Computed values

When Ti3TaC4 (space group P4/mmm, #123) is calculated with r²SCAN, the ρ is 7.43 g/cm^3, the E_hull (compound itself excluded from the hull) is 12 meV per atom, the crystal binding energy relative to isolated atoms is 7.51 eV/atom and the electronic DOS g(EF) is 0.21 per eV per atom.